At the HSE06 level, Cs3PaU2Se6 (C2/m) shows a calculated band gap of 0.00 eV.